Calculated properties

Crystal & Space group & Functional & Energy separation ΔE to the next valence band [eV] \\
\hline
Br1 Cl5 Rb2 Sn1 & I4mm, #107 & r2SCAN+rVV10 & 0.00 \\
orthorhombic zirconium phosphate tungstate & - & r2SCAN meta-GGA & 0.00 \\
Ag2HP3O9 & P-1 & r2SCAN meta-GGA & 0.01 \\
K2CdGeBr6 & R3 & r2SCAN+rVV10 & 0.99 \\
bismuth zinc titanate & Cm, #8 & r2SCAN+rVV10 & 1.42 \\
F7 Si1 Y1 & P2₁, #4 & r2SCAN meta-GGA & 0.00 \\
NdYS3 & Pnma & r2SCAN meta-GGA & 0.00 \\
Br6 Ca1 K1 Pr1 & P-31c, #163 & r2SCAN+rVV10 & 0.00 \\
C₁₂H₈FeN₂ & P2₁/m, #11 & r2SCAN+rVV10 & 0.00 \\
F6 I1 Sb1 Se6 & P2/c, #13 & r2SCAN+rVV10 & 0.00 \\
post-perovskite aluminum(III) oxide & - & r2SCAN meta-GGA & 0.65 \\
Cd2 Hg1 S3 & Cc, #9 & r2SCAN+rVV10 & 0.00 \\